Simulation summary

Q: What does PBEsol+U give for GdIr2Ga2 (I4/mmm) (-2% uniaxial strain along [001])?
A: The N(E) within ~0.2 eV of E$_F$ is 0.450 states/eV per atom, the spin polarisation in the vicinity of the Fermi level is -8.96 % and the highest spin magnetic moment among all atomic sites is 6.924 μB.

Q: What does r²SCAN+D3(BJ) give for In$_4$S$_3$SeTe$_2$ (R3m, #160)?
A: The N(E) within ~0.2 eV of E$_F$ is 0.135 states/eV per atom.

Task: estimate the DFT (LDA) result for ZrAuSn$_2$ (P4/mmm, #123).
Answer: N(E) within ~0.2 eV of E$_F$ 0.491 states/eV per atom and mean magnitude of the group velocity on the Fermi surface 5.518 10⁵ m/s

Task: estimate the DFT-PBEsol result for GaAlAsN (Pmc2$_1$, #26).
Answer: N(E) within ~0.2 eV of E$_F$ 0.022 states/eV per atom, Hill shear modulus 58.94 GPa, polycrystalline Young's modulus (Hill) 150.7 GPa, Poisson's ratio (Hill) 0.279, estimated Vickers hardness (empirical correlation) 8.900 GPa and longitudinal wave speed c$_L$ in a polycrystal 6.294 km/s

Task: estimate the DFT-r2SCAN result for In$_3$Zn$_2$Sn (P4/mmm, #123).
Answer: N(E) within ~0.2 eV of E$_F$ 0.415 states/eV per atom

Task: estimate the r²SCAN+SOC result for BaLa$_2$Ag (P4mm, #99).
Answer: N(E) within ~0.2 eV of E$_F$ 1.285 states/eV per atom and mean magnitude of the group velocity on the Fermi surface 2.701 10⁵ m/s

Q: What does M11-L give for Y$_2$N (R$\bar{3}$m, #166)?
A: The N(E) within ~0.2 eV of E$_F$ is 0.575 states/eV per atom and the mean magnitude of the group velocity on the Fermi surface is 3.907 10⁵ m/s.

Task: estimate the DFT-PBEsol result for YScPt$_4$Al$_2$ (P$\bar{6}$m2, #187).
Answer: N(E) within ~0.2 eV of E$_F$ 0.539 states/eV per atom, Hill shear modulus 51.76 GPa, polycrystalline Young's modulus (Hill) 139.4 GPa, single-crystal elastic constant C11 227.5 GPa, single-crystal elastic constant C12 138.4 GPa and single-crystal elastic constant C13 106.1 GPa

Q: What does DFT (LDA) give for TiTaNi$_2$Al$_4$ (Pmm2, #25) (-3% uniaxial strain parallel to [001])?
A: The N(E) within ~0.2 eV of E$_F$ is 0.829 states/eV per atom.

Q: What does AM05+SOC give for MoCo$_2$ (Immm, #71)?
A: The N(E) within ~0.2 eV of E$_F$ is 1.374 states/eV per atom, the highest spin magnetic moment among all atomic sites is 0.650 μB and the magnitude of the largest atomic orbital magnetic moment is 0.050 μB.

Q: What does r²SCAN+SOC give for V$_2$GaC (P6$_3$/mmc, #194) (-1.5% equibiaxial strain in (0001))?
A: The N(E) within ~0.2 eV of E$_F$ is 0.559 states/eV per atom, the E$_{strain}$ is 5.646 meV/atom and the average in-plane stress (tensile positive) is -5.257 GPa.

Task: estimate the MS1 result for ScGe$_2$ (Cmcm, #63) (+1.2% uniaxial strain parallel to [001]).
Answer: N(E) within ~0.2 eV of E$_F$ 0.380 states/eV per atom

Q: What does mBEEF give for LaCuO (P4/nmm, #129)?
A: The N(E) within ~0.2 eV of E$_F$ is 0.238 states/eV per atom.

Task: estimate the LAK result for Hf$_2$GeN (P6$_3$/mmc, #194).
Answer: N(E) within ~0.2 eV of E$_F$ 0.327 states/eV per atom

Q: What does BEEF-vdW give for Hf$_3$Se$_2$ (I4/mmm, #139)?
A: The N(E) within ~0.2 eV of E$_F$ is 0.314 states/eV per atom.

Q: What does vdW-DF-cx give for TiNiGa (P$\bar{6}$2m, #189) (+1% equibiaxial strain in (10$\bar{1}$0))?
A: The N(E) within ~0.2 eV of E$_F$ is 0.653 states/eV per atom.

Task: estimate the DFT-PBEsol result for CaPtCu$_2$ (R3m, #160) (constrained to the CaNiCu$_2$ lattice).
Answer: N(E) within ~0.2 eV of E$_F$ 0.389 states/eV per atom and mean magnitude of the group velocity on the Fermi surface 5.898 10⁵ m/s

Task: estimate the DFT (LDA) result for Ca$_2$MnO$_2$Cl$_2$ (I4/mmm, #139).
Answer: N(E) within ~0.2 eV of E$_F$ 0.334 states/eV per atom, spin polarisation in the vicinity of the Fermi level -69.17 % and highest spin magnetic moment among all atomic sites 3.798 μB

Task: estimate the DFT-HSE06 result for YScNb$_2$Ge$_2$ (P4mm, #99).
Answer: N(E) within ~0.2 eV of E$_F$ 0.881 states/eV per atom

Q: What does rev-vdW-DF2 give for ScIrPtSn (I-4m2)?
A: The N(E) within ~0.2 eV of E$_F$ is 0.292 states/eV per atom and the mean magnitude of the group velocity on the Fermi surface is 3.159 10⁵ m/s.

Q: What does DFT-r2SCAN give for Y$_2$ZnIn (P4/mmm, #123) (-2.4% uniaxial strain parallel to [001])?
A: The N(E) within ~0.2 eV of E$_F$ is 0.631 states/eV per atom, the mean magnitude of the group velocity on the Fermi surface is 3.659 10⁵ m/s, the E$_{strain}$ is 2.430 meV/atom and the uniaxial stress (+ tensile, − compressive) is -1.514 GPa.

Task: estimate the DFT-PBEsol result for Sc$_2$Ru$_4$ZnGa (P4/mmm, #123).
Answer: N(E) within ~0.2 eV of E$_F$ 1.095 states/eV per atom, Hill shear modulus 65.26 GPa, polycrystalline Young's modulus (Hill) 174.8 GPa, single-crystal elastic constant C11 277.4 GPa, single-crystal elastic constant C12 115.1 GPa and single-crystal elastic constant C13 150.5 GPa

Q: What does DFT-r2SCAN give for Cu5AgSi (P4/mmm)?
A: The N(E) within ~0.2 eV of E$_F$ is 0.303 states/eV per atom.

Q: What does r²SCAN+rVV10 give for CrRh (Pmma, #51)?
A: The N(E) within ~0.2 eV of E$_F$ is 0.991 states/eV per atom and the mean magnitude of the group velocity on the Fermi surface is 3.613 10⁵ m/s.

Q: What does optPBE-vdW give for Fe3InSn2 (P6/mmm) (remark: not the ground state)?
A: The N(E) within ~0.2 eV of E$_F$ is 0.616 states/eV per atom, the spin polarisation in the vicinity of the Fermi level is -23.93 % and the highest spin magnetic moment among all atomic sites is 1.988 μB.

Q: What does HISS give for Ti2MoAlN2 (Imm2)?
A: The N(E) within ~0.2 eV of E$_F$ is 0.350 states/eV per atom.

Task: estimate the GAM result for SrPd$_2$Sn$_2$ (C2/m, #12).
Answer: N(E) within ~0.2 eV of E$_F$ 0.447 states/eV per atom

Task: estimate the rSCAN result for VAl (Cmmm, #65).
Answer: N(E) within ~0.2 eV of E$_F$ 0.559 states/eV per atom and mean magnitude of the group velocity on the Fermi surface 3.921 10⁵ m/s

Q: What does DFT-HSE06 give for NiAu (P4/nmm, #129) (remark: doubtful: the cell isn't fully relaxed)?
A: The N(E) within ~0.2 eV of E$_F$ is 0.320 states/eV per atom, the spin polarisation in the vicinity of the Fermi level is -35.62 % and the highest spin magnetic moment among all atomic sites is 1.041 μB.

Task: estimate the DFT (LDA) result for NiAuIn4 (P4/mmm).
Answer: N(E) within ~0.2 eV of E$_F$ 0.379 states/eV per atom

Q: What does DFT-PBEsol give for La2LiCuSi2 (P-6m2)?
A: The N(E) within ~0.2 eV of E$_F$ is 0.216 states/eV per atom, the Hill shear modulus is 46.28 GPa, the polycrystalline Young's modulus (Hill) is 114.7 GPa, the single-crystal elastic constant C11 is 145.8 GPa, the single-crystal elastic constant C12 is 39.36 GPa and the single-crystal elastic constant C13 is 49.46 GPa.

Task: estimate the WC result for Ta$_2$Co$_3$Cu (R$\bar{3}$m, #166) (+2.25% shear, axes [0001] and [1$\bar{1}$00]).
Answer: N(E) within ~0.2 eV of E$_F$ 1.070 states/eV per atom, E$_{strain}$ 2.046 meV/atom and shearing stress 2.378 GPa